sinoite (disilicon dinitride oxide), Pd$_{i}$ defect, in the most stable geometry along its diffusion pathway by DFT-HSE06 (remark: not checked against measurements) → lowest eigenvalue of the elastic dipole tensor in charge state 0 (positive for lattice expansion) 1.9 eV, intermediate eigenvalue of the elastic dipole tensor in charge state 0 (positive for lattice expansion) 2.1 eV, P$_1$ in the 0 charge state (elastic dipole principal values ordered P$_1$ ≥ P$_2$ ≥ P$_3$, positive for dilatation of the crystal) 4.3 eV
SiC (carborundum) (F$\bar{4}$3m, No. 216), beryllium on the silicon sublattice at the Si-core Lomer dislocation, Burgers vector 1/2⟨110⟩, line along ⟨110⟩, glide plane (001), core structure: 5/7 ring, one defect per 12.3 Å of line by HSE06 on r2SCAN geometries (remark: the same calculation in r2SCAN missed its lab check in Si; may be much too strong, as the cell's other dislocations add to the shear; the crystal between the cell's cores is strongly sheared) → dislocation binding energy for a Fermi level 0.34 eV above the valence band maximum, positive if attractive 2.41 eV, dislocation binding energy for a Fermi level 2.18 eV above the valence band maximum, positive if attractive 0.86 eV
amorphous In-Zn-O with In:Zn = 5:1, O atom (bonded to 4 In; 2.78 Å from the defect) at an O vacancy (charge 0; the missing O was bonded to 3 In and 1 Zn; nearest metals In at 2.0 Å, In at 2.2 Å, In at 2.5 Å, Zn at 3.3 Å and In at 3.5 Å) by LAK on r2SCAN geometries (remark: such values missed their lab check; a learned potential made the glass; it may ionize in a larger cell) → electric quadrupole coupling constant C_Q of the O-17 nucleus -2.72 MHz
amorphous In-Ga-Zn oxide (In:Ga:Zn = 3:2:1), In atom (bonded to 6 O; 3.03 Å from the defect) at interstitial H (charge +1; as a hydroxyl; nearest metals In at 2.5 Å, Zn at 2.5 Å, Zn at 2.8 Å, In at 2.9 Å and In at 3.0 Å) by DFT-r2SCAN (remark: not checked against measurements; a learned potential made the glass; without the cell's charged background, about 0.2 eV higher per unit of positive charge; with the core hole its sign may differ) → initial-state indium 1s core-electron binding energy minus its mean value in the film without defects 0.16 eV, In 1s binding energy shift without final-state effects, relative to the same atom in the absence of the defect 0.20 eV
Ni(Me-amd)2 adsorbed on Al/Ni-terminated NiAl(110) precovered with 2.4 Me-amd per nm², 1.64 nm² cell, Me-amd: N,N'-dimethylacetamidinate by optB88-vdW//rev-vdW-DF2 (remark: the same calculation in rev-vdW-DF2 missed its lab check on clean surfaces; an adsorbed state may be short-lived) → adsorption energy E$_{ads}$ (negative = bound) -1.87 eV
F solute at a Σ17 [001](410) symmetric tilt GB in fcc Cu, A = 0.79 nm² per solute by DFT-r2SCAN (remark: not checked against measurements) → ΔE$_{seg}$,FS from substitutional bulk Cu, solute in as-cleaved position, negative if bound -2.43 eV
beta-Ga2O3 (C2/m), S on O's site, charge +3, spin 1/2, on the O site with 3 Ga at a mean 1.91 Å, about C1 symmetry, nucleus: O with 3 Ga at 1.80 to 1.95 Å, 2.96 Å from the atom with the most spin by DD-PBE0 on HSE06 geometries (remark: this charge is never the stable one) → isotropic hyperfine parameter a for ¹⁷O -7.09 MHz, anisotropic part b of the ¹⁷O hyperfine interaction (A∥ = a$_{iso}$ + 2b) -5.94 MHz, oxygen-17 quadrupole coupling constant (QCC) 6.55 MHz, spin density integrated over the atom's Voronoi cell 0.034 electrons
amorphous Ga-Zn-O with Ga:Zn = 5:1, Ga atom (bonded to 4 O; 3.37 Å from the defect) at an O vacancy holding one H (charge +1; as H on metal; the missing O was bonded to 2 Ga and 1 Zn; nearest metals Ga at 1.8 Å, Ga at 2.2 Å, Zn at 2.4 Å, Ga at 2.9 Å and Ga at 3.1 Å) by DFT-r2SCAN (remark: such values missed their lab check; a learned potential made the glass) → ⁷¹Ga quadrupole coupling C_Q (eQV_zz/h) -23.2 MHz, η$_Q$ 0.66
amorphous mixed oxide of indium, gallium and zinc in the atomic proportions 1:3:2, O atom (bonded to 1 Ga and 3 Zn; 2.90 Å from the defect) at an O vacancy holding one H (charge +1; as H on metal; the missing O was bonded to 2 Ga and 2 Zn; nearest metals Zn at 1.7 Å, Ga at 1.9 Å, Ga at 2.3 Å, Zn at 2.4 Å and Ga at 3.4 Å) by HSE06 on r2SCAN geometries (remark: such values missed their lab check; a learned potential made the glass) → electric quadrupole coupling constant C_Q of the O-17 nucleus 3.02 MHz
amorphous mixed oxide of indium, gallium and zinc in the atomic proportions 3:1:2, H on metal at an O vacancy holding one H (charge +1) by LAK on r2SCAN geometries (remark: such values missed their lab check, which had only other elements; a learned potential made the glass; some sites aren't minima in HSE06; some sites include a lasting rearrangement of the glass) → arithmetic mean of the ²H C_Q magnitudes at 21 sites 0.051 MHz, unsigned quadrupolar coupling C_Q of the ²H nucleus, lowest value among 21 sites 0.031 MHz, maximum magnitude of the ²H quadrupolar coupling constant C_Q over 21 sites 0.076 MHz, 1σ width of the distribution of ²H quadrupolar coupling (C_Q) magnitudes over 21 sites 0.013 MHz
Ta$_2$N (tantalum heminitride) (P$\bar{3}$1m, No. 162), In$_{Ta}$ defect, rich limits from the elemental reference phases or the onset of spontaneous vacancy formation, neglecting secondary compound phases by optB86b-vdW on r2SCAN geometries (remark: not checked against measurements) → dissolution energy of In from bulk In (Ta-rich) 3.31 eV, dissolution energy of In from bulk In (N-rich) 1.77 eV
fluorite calcium difluoride, La$_{i}$ defect, in the most stable geometry along its diffusion pathway by DFT-PBEsol (remark: not checked against measurements) → minimum eigenvalue of the elastic dipole tensor P(q = +3), electron chemical potential at the VBM (positive for a defect that expands the host) 21.4 eV, middle eigenvalue of the elastic dipole tensor, charge state +3, E$_F$ at the valence band maximum (positive for lattice expansion) 21.4 eV, elastic dipole tensor, max. principal value (q = +3, E$_F$ at VBM, > 0 for expansion) 23.1 eV
rock salt AlN with In on 8.33% of the cation sites and Y on 8.33% of the cation sites, stress-free, one quasi-random Al40In4Y4N48 cell by DFT-r2SCAN (remark: the same calculation in r2SCAN+rVV10 missed its lab check) → total energy relative to the wurtzite structure 446.3 meV per formula unit
gaseous Si(SiMe3)Cl3, name: trichloro(trimethylsilyl)silane by binary-encounter-Bethe (BEB) theory on G0W0 levels//ωB97X-D3(BJ) (remark: not checked against measurements) → electron ionization (EI) cross-section peak energy 68 eV
amorphous mixed oxide of indium, gallium and zinc in the atomic proportions 5:1:3, O atom (neighbours Zn at 1.99 Å (which has 3 O), In at 2.13 Å (5 O), In at 2.25 Å (6 O), In at 2.41 Å (5 O); 2.51 Å from the defect) at an O vacancy (charge 0; the missing O was bonded to 2 In and 2 Zn; nearest metals Zn at 1.6 Å, Zn at 1.7 Å, In at 2.0 Å, In at 2.3 Å and Ga at 3.3 Å), 1 eV smearing, energy calibration from the experimental ZnO peak position by r2SCAN with half a core hole (remark: not checked against measurements; a learned potential made the glass; the structure isn't a minimum in HSE06) → O K-edge σ$_{abs}$ at peak 1 of 2 0.85 Mb, σ$_{peak}$ (O K-edge, 2nd of 2 peaks) 1.12 Mb
wurtzite gallium mononitride (P6$_3$mc, No. 186), Si$_{Ga}$–Al$_{Ga}$ complex, charge +1, Cs symmetry, local vibrational mode: the 5th highest of 9 found about its light atoms, shared by the defect's Al and Si, in a phonon gap by DFT-r2SCAN (remark: its lab check passed, but had no case like this; further local modes may be missing) → change in harmonic wavenumber when the defect's silicon-28 atom is replaced by silicon-30 -3.6 cm⁻¹
aqueous reaction of water with the CdTe model cluster Cd(OH)(H$_2$O)$_2$-TeH that breaks the Cd–Te bond, hydrolysis in pure water, 3 additional explicit water molecules by PBE0-D3(BJ)/SMD//B3LYP-D4 (remark: this method missed its lab check; a structure keeps a stray imaginary mode; includes the metal's uptake of water; the metal may hold too few waters) → ΔG of the reactant complex vs. separated reactants (25 °C) -11.7 kJ mol⁻¹, ΔG$_{TS}$ relative to the free reactants for Cd–Te bond scission at 25 °C 55.8 kJ mol⁻¹, ΔG of the product complex vs. separated reactants (25 °C) 52.5 kJ mol⁻¹
amorphous InGaZnO$_4$, O atom (bonded to 1 In, 1 Ga and 2 Zn; 2.88 Å from the defect) at an O vacancy holding one H (charge -1; as H on metal; the missing O was bonded to 3 In and 1 Zn; nearest metals In at 2.1 Å, In at 2.1 Å, In at 2.4 Å, Zn at 2.4 Å and Zn at 3.0 Å) by DFT-r2SCAN (remark: such values missed their lab check; a learned potential made the glass; it may ionize in a larger cell; metals trap two of the electrons, and in HSE06 such forms are almost never as stable as charge +1) → electric quadrupole coupling constant C_Q of the O-17 nucleus 3.55 MHz, η$_Q$ 0.43
(0001)-oriented wurtzite AlN between shorted (111)-oriented platinum electrodes, 8 cation planes thick, fcc Pt strained to fit the film, abrupt single-domain model, with 1/3 N removed for each outermost cation at its top interface, polarized away from the top interface, planes counted from the interface that the polarization points away from by r2SCAN+rVV10 (remark: not checked against measurements; an electrode reconstructed) → N(E$_F$) in cation plane 7 0.0029 per eV per cation, N(E$_F$) in cation plane 8 0.0051 per eV per cation
HfO2 (Pca21), Mg on Hf's site next to a vacancy of O, charge -1, spin 1/2, on the O site with 3 Hf at a mean 2.10 Å, about C1 symmetry, nucleus: Hf with 6 O at 2.01 to 2.23 Å, 3.56 Å from the atom with the most spin by r2SCAN on HSE06 geometries (remark: hardly checked against measurements for such a metal; the electron may be partly the host's own; the orbital term is left out, and may be large; the isotropic part lacks core polarization) → Hf-177 isotropic HFCC 101 MHz, ¹⁷⁷Hf dipolar HFC A$_{dip}$ (A∥ = A$_{iso}$ + 2A_dip) 10.1 MHz
bixbyite indium sesquioxide (Ia$\bar{3}$, No. 206), Zn$_{In}$–Ga$_{In}$ complex, charge state 0, total spin 1/2, In sites with CN = 6 (avg. In–O 2.18 Å) and CN = 6 (avg. 2.19 Å), point group ≈ C1 by DD-PBE0 on HSE06 geometries (remark: a lower, rearranged state exists) → summed spin population Σρ(Ga) -0.01 electrons, summed spin population Σρ(In) -0.02 electrons, summed spin population Σρ(O) 1.02 electrons, summed spin population Σρ(Zn) 0.00 electrons
amorphous In-Ga-Zn oxide (In:Ga:Zn = 2:3:1), In atom (bonded to 5 O at 2.01 to 2.43 Å), defect-free, quenched sample 6 by DFT-r2SCAN (remark: such values missed their lab check, which had only other elements; a learned potential made the glass; the sign means little, as η is near 1) → ¹¹⁵In quadrupolar coupling constant C_Q -412 MHz, η$_Q$ 0.90
MoBr$_4$ + N$_2$O → MoOBr$_4$ + N$_2$ (O transfer, gas phase) by PW6B95-D3(BJ) on a saddle from the learned potential OrbMol-v2 (remark: not checked against measurements; DFT didn't confirm this saddle; a far lower saddle may exist) → electronic energy of the transition state with respect to the separated reactants, triplet pathway 159.0 kJ mol⁻¹
rutile tin(IV) oxide (P4$_2$/mnm, No. 136), N$_{O}$–N$_{O}$ complex, charge +2, spin 1, about C1 symmetry, nucleus: N with 1 N at 1.28 Å and 2 Sn at 2.12 to 2.34 Å, part of the defect and with the most spin by r2SCAN on HSE06 geometries (remark: in a test radical the isotropic part was over 25% off the all-electron value) → ¹⁴N isotropic hyperfine coupling constant 28.7 MHz, nitrogen-14 anisotropic hyperfine parameter (A∥ − a)/2 -12.0 MHz
AbA BcB-stacked Janus bilayer WSSe (Se-W-S/S-W-Se), out-of-plane pressure of 8 GPa, stacking labeled bottom to top, anions in uppercase by optB86b-vdW (remark: not checked against measurements) → E$_{VBM}$ − E$_{vac}$ (top side) -4.339 eV, conduction band edge with respect to the vacuum level above the slab -3.711 eV
amorphous In-Ga-O with In:Ga = 1:2, Ga atom (bonded to 4 O; 2.35 Å from the defect) at an O vacancy holding two H (charge +2; as one H on metal and a hydroxyl; the missing O was bonded to 2 In and 1 Ga; nearest metals Ga at 1.9 Å, In at 2.3 Å, In at 2.4 Å, In at 3.4 Å and Ga at 3.5 Å) by HSE06 on r2SCAN geometries (remark: such values missed their lab check; a learned potential made the glass; includes a lasting rearrangement of the glass; the sign means little, as η is near 1) → ⁷¹Ga quadrupole coupling C_Q (eQV_zz/h) -17.3 MHz
θ-Al2O3 (C2/m), Mg on Al's site next to N on O's site, charge +1, spin 1/2, on the O site with 3 Al at a mean 1.83 Å and the Al site with 6 O at a mean 1.93 Å, about C1 symmetry, nucleus: Mg with 5 O at 1.94 to 2.08 Å, part of the defect, 2.75 Å from the atom with the most spin by DFT-HSE06 (remark: the isotropic part lacks core polarization) → principal value of A(²⁵Mg) with the lowest magnitude 0.47 MHz, ²⁵Mg A-tensor eigenvalue ranked second by absolute value 0.49 MHz, ²⁵Mg principal hyperfine coupling constant of largest magnitude -0.52 MHz
V_Si near the interface of SiO$_2$ on strain-relaxed Si$_{0.5}$Ge$_{0.5}$(001), 3.3 Å from interface 2 on the Si$_{0.5}$Ge$_{0.5}$ side, at a site with 2 Ge and 2 Si nearest neighbours by DFT-HSE06 (remark: one site in one model; this method missed its lab check) → A$_{iso}$(29Si) of the atom with the highest spin population, q = -1 -345.1 MHz
reaction Ru(CH3)Cp(CO)2* → Ru(cyclo[CCHCHCHCH])(CH3)(CO)2* + H* on Ru(0001) precovered with 10.1 O per nm², A = 1.59 nm² by harmonic transition-state theory on optB88-vdW//rev-vdW-DF2 (remark: the same calculation in rev-vdW-DF2 missed its lab check on clean surfaces' barriers; any barrier to entering the layer is left out; may be too fast, as any rise to the separated fragments isn't counted) → log10 of the reactive sticking coefficient at 300 °C, neglecting site blocking by the layer -4.0
cubic boron nitride, Mg$_{B}$–C$_{N}$ complex, lowest-energy structure taken separately for each charge by DFT-r2SCAN (remark: one charge would lose its carrier to a band; not checked against measurements) → (+/0) thermodynamic transition level above the valence band edge -0.39 eV, pressure coefficient of ε(+1/0) − E$_V$ -5 meV/GPa, d[E$_C$ − ε(+1/0)]/dP 8 meV/GPa
H_i defect in amorphous In-Ti oxide, cation ratio In:Ti = 5:1, structure 1, 155 atoms per cell by HSE06 (relaxed in HSE06) (remark: a learned potential made the glass; the activation energy is too high, to judge by measurements on In-Ga-Zn oxides; the highest saddle's energy is only estimated) → long-range migration enthalpy E$_m$ from the ground-state site, q = +1 1.47 eV
amorphous As2Se3, reaction As-Se + HCl → As-Cl + H-Se of one molecule with one As-Se bond, at one 2.43 Å bond picked for a low transition state and for a low product, with the attacked As bonded to 3 Se, and the leaving Se to 2 As at an angle of 88° to the bond by r2SCAN+rVV10 (remark: this method missed its lab check on reaction energies; a learned potential made the glass) → ΔG of reaction at 25 °C, 1 bar per gas 0.18 eV, ΔG of reaction at 400 °C, 1 bar per gas 0.70 eV, ΔG of reaction at 900 °C, 1 bar per gas 1.36 eV